With GFN1-xTB (tight binding), we obtain for Ga4As2PBi (space group #111) a polycrystalline transverse sound velocity of 2.133 km/s and a Debye temperature from elastic constants of 237.2 K. Calculations on Hf4Pt4AlInSb2 (space group #82) with PET-OMat-S (machine-learned potential) yield a polycrystalline transverse sound velocity of 2.261 km/s and a Debye temperature from elastic constants of 271.9 K. With DFT (r2SCAN), we obtain for SrMnNiGe2 (strontium manganese nickel germanide) (space group #119) a polycrystalline transverse sound velocity of 2.712 km/s and a Debye temperature from elastic constants of 337.0 K. With SevenNet-l3i5 (machine-learned potential), we obtain for ZrTiNb2Ni4Si8 (space group #107) a polycrystalline transverse sound velocity of 3.518 km/s and a Debye temperature from elastic constants of 486.2 K.